{"formula": "rhombohedral VSnO2 (11-20)", "sg": "R-3m", "case": "4.6 Å film", "xc": "HSE03", "remark": "doubtful: this k-mesh is coarse for a metal", "work function [eV]": 4.02}
{"formula": "W2Nb2V3CrC6", "sg": "Pm", "xc": "PBEsol", "volume [Å³ per atom]": 10.4}
{"formula": "tetragonal Ta4MoC4 (100)", "sg": "I4/m", "case": "13.8 Å film", "xc": "HSE06", "remark": "doubtful: it includes the strain energy of another functional's geometry", "surface energy [J/m²]": 2.84}
{"formula": "AuAgCu2", "sg": "Pmmm", "case": "neutral Cu vacancy, 32-atom cell, from the pure elements", "xc": "r²SCAN", "formation energy [eV]": 0.41}
{"formula": "monoclinic Ti3NbC2N2", "sg": "Pm", "case": "neutral titanium vacancy (VTi) (site 2 of 4), 32-atom cell, from the pure elements", "xc": "BLYP", "remark": "doubtful: it includes the strain energy of another functional's geometry", "formation energy [eV]": 3.57}
{"formula": "monoclinic MgZrGe2O7", "sg": "C2", "case": "neutral oxygen vacancy (VO) (site 3 of 4), 33-atom cell, from the pure elements", "xc": "LDA", "remark": "doubtful: it includes the strain energy of another functional's geometry", "formation energy [eV]": 3.60}
{"formula": "rhombohedral Na3LiAu4Br8", "sg": "R-3m", "xc": "r²SCAN", "mean electron effective mass [electron masses]": 0.44}
{"formula": "Fe3RhSb8", "sg": "P2/m", "case": "neutral Fe vacancy (site 2 of 2), 24-atom cell, from the pure elements", "xc": "PBEsol", "formation energy [eV]": 1.15}
{"formula": "zeta-V4C3 (11-20)", "case": "5.8 Å film", "xc": "PBEsol", "density of states within about 0.2 eV of the Fermi level [states/eV per atom]": 0.750}
{"formula": "HBiSe2O6", "case": "neutral Se vacancy (site 1 of 2) in a sheet, 30-atom cell", "xc": "r²SCAN", "remark": "doubtful", "electron affinity [eV]": 4.27}
{"formula": "trigonal SrMgCu2Si2", "sg": "P-3m1", "case": "neutral interstitial hydrogen (H_i), 24-atom cell", "xc": "r²SCAN", "largest shift of a host atom [Å]": 0.224}
{"formula": "monoclinic BaSrAs4F16", "sg": "C2/m", "xc": "SevenNet-l3i5+D3(BJ) (machine-learned potential)", "volume [Å³ per atom]": 15.2}
{"formula": "tetragonal CaPd2In7 (100)", "sg": "I4/mmm", "case": "6.9 Å film", "xc": "r2SCAN+SOC", "remark": "doubtful: it includes the strain energy of another functional's geometry", "surface energy [J/m²]": 0.78}
{"formula": "orthorhombic InGeI3", "sg": "Cmcm", "xc": "PBEsol", "hole mass (harmonic mean over directions) [m_e]": 0.646, "shear modulus (Hill average) [GPa]": 10.54, "Young's modulus (Hill average) [GPa]": 27.60, "Poisson's ratio (Hill average)": 0.309, "longitudinal speed of sound in a polycrystal [km/s]": 2.635}
{"formula": "LaAgCu", "case": "thin (110)-oriented layer, about 8 Å thick (on the ordered crystal's own axes), with Lu for the outermost La", "xc": "r²SCAN", "work function [eV]": 2.95}
{"formula": "monoclinic In6GaP4As3", "sg": "Cm", "case": "neutral arsenic antisite on the indium site (AsIn) (site 5 of 6), 42-atom cell", "xc": "r²SCAN", "net spin moment of the cell [μB]": 0.000, "largest spin moment on one atom [μB]": 0.000}
{"formula": "Ag8Al", "sg": "I4/mmm", "case": "(100) surface, 8.5 Å film", "xc": "r2SCAN+D4", "work function [eV]": 4.22}
{"formula": "orthorhombic Tl2Au4S3", "sg": "Pmmn", "case": "neutral sulfur antisite on the gold site (SAu) (site 1 of 2), 36-atom cell", "xc": "SCAN0", "theoretical gap between filled and empty levels [eV]": 1.424, "net spin moment of the cell [μB]": 1, "largest spin moment on one atom [μB]": 0.326}
{"formula": "CoNi3Cu2Al6", "sg": "Amm2", "case": "Pb substituting for Al (next to 6 Al, 2 Cu and 6 Ni), 1 in 12", "xc": "SevenNet-l3i5 (machine-learned potential)", "substitution energy [eV]": 2.46}
{"formula": "tetragonal Mn3B2 (101)", "sg": "P4/mbm", "case": "3.8 Å film", "xc": "PBEsol", "remark": "doubtful", "work function [eV]": 4.34}
{"formula": "trigonal Ba3ZrTi2O9", "sg": "P-3m1", "case": "neutral barium vacancy (VBa) (site 1 of 2), 30-atom cell", "xc": "r2SCAN+rVV10", "theoretical widest gap near the Fermi level [eV]": 2.767, "theoretical gap between filled and empty levels [eV]": 0.000}
{"formula": "BeZn2Se2Te", "sg": "P3m1", "case": "(11-20) surface, 8.0 Å film", "xc": "r²SCAN", "theoretical smallest direct gap [eV]": 2.583}
{"formula": "monoclinic CrPO4F", "sg": "C2/c", "case": "substitutional chlorine on the oxygen site (ClO) (site 1 of 2), 1 in 16", "xc": "LDA+U", "net spin moment of the cell [μB]": 9, "largest spin moment on one atom [μB]": 2.438}
{"formula": "monoclinic Li2PtO3 (010)", "sg": "C2/m", "case": "9.0 Å film", "xc": "HISS", "remark": "doubtful: it includes the strain energy of another functional's geometry", "surface energy [J/m²]": 3.79}
{"formula": "trigonal Ba3HfFe2O9", "sg": "P-3m1", "case": "neutral barium vacancy (VBa) (site 1 of 2), 30-atom cell", "xc": "PBEsol+DMFT", "largest lasting moment of a d shell in the paramagnet [μB]": 3.597, "largest instantaneous moment of a d shell [μB]": 3.782}
{"formula": "trigonal Zn2SeTe", "sg": "P3m1", "case": "substitutional indium on the zinc site (InZn) (next to 1 Se and 3 Te), 1 in 18", "xc": "PBEsol", "remark": "doubtful", "substitution energy [eV]": 1.26}
{"formula": "monoclinic PbSnSSe (010)", "sg": "P21/m", "case": "8.4 Å film", "xc": "TM", "ionization potential [eV]": 4.74}
{"formula": "tetragonal Ru2Co3Al5", "sg": "P4/mmm", "case": "neutral ruthenium antisite on the cobalt site (RuCo) (14-fold site), 40-atom cell, from the pure elements", "xc": "PBEsol", "formation energy [eV]": -0.11}
{"formula": "hexagonal RuO3 (11-20)", "sg": "P6322", "case": "7.1 Å film", "xc": "PBEsol", "surface energy [J/m²]": 0.76}
{"formula": "tetragonal TaNi6In", "sg": "P4/mmm", "xc": "r²SCAN", "lattice constant a [Å]": 3.661, "lattice constant c [Å]": 7.318}
{"formula": "hexagonal Ta4CN3", "sg": "P-6m2", "xc": "r²SCAN", "lattice constant a [Å]": 2.962, "lattice constant c [Å]": 11.50}
{"formula": "monoclinic SrV3O8 (100)", "sg": "C2/m", "case": "4.3 Å film", "xc": "SOGGA", "ionization potential [eV]": 5.49}